DFT results

According to HSE06, the (001) surface of Ti2V2C3 (C2/m, monoclinic) (film thickness 4.9 Å) (remark: doubtful: it includes the strain energy of another functional's geometry) has a surface energy of 2.7 J/m².
According to HSE06, ScCoNiGe2 (I-4m2, tetragonal) has a density of states within about 0.2 eV of the Fermi level of 0.312 states/eV per atom, a spin polarisation near the Fermi level of 8.26 % and a largest spin moment on one atom of 1.583 μB.
At the r²SCAN level, Rh3Ni (Fmmm, orthorhombic) shows a bulk modulus of 257 GPa.
According to PBEsol, Cs4Pd2TeSe3 (Pm, monoclinic) has a calculated band gap of 0.9 eV.
According to HSE06+D3, a free-standing 2D crystal of InSe2 (C2/m, monoclinic) (2L) has a calculated band gap of 1.2 eV.
At the optPBE-vdW level, Hf substituting for Zr (6-fold site) in Zr3AlN2 (P63/mmc) (1 in 24) shows a substitution energy of 0.0 eV.
According to r²SCAN, Cu substituting for Co (site 8 of 8) in Ir3Rh5Co8 (P3m1) (12.5% Cu) has a density of states within about 0.4 eV of the Fermi level of 0.940 states/eV per atom, a spin polarisation near the Fermi level of -26.67 %, a net spin moment of the cell of 15.35 μB and a largest spin moment on one atom of 2.132 μB.
At the HSE06 level, the (11-20) surface of RhTeS2 (R-3m, rhombohedral) (film thickness 7.1 Å) shows a work function of 5.2 eV.
According to PET-OMAD-S (machine-learned potential), AgCuSn (I4/mmm, tetragonal) has a shear modulus (Hill average) of 9.94 GPa, a Young's modulus (Hill average) of 28.74 GPa, an elastic constant C11 of 116.1 GPa, an elastic constant C12 of 61.16 GPa, an elastic constant C13 of 73.26 GPa and an elastic constant C33 of 154.2 GPa.
According to r²SCAN, martensitic NbCo2Sn (remark: doubtful) has a density of states within about 0.4 eV of the Fermi level of 0.522 states/eV per atom, a spin polarisation near the Fermi level of 50.12 % and a largest spin moment on one atom of 1.432 μB.
According to r2SCAN+rVV10+SOC, a substitutional germanium impurity at the aluminum site in AgAl4 (C2/m, monoclinic) (1 of 24 replaced) has a substitution energy of 0.5 eV.
At the r2SCAN+SOC level, a substitutional sulfur impurity at the carbon site in MAX-phase V2GaC (1 of 8 replaced) (remark: doubtful: it includes the strain energy of another functional's geometry) shows a substitution energy of 1.5 eV.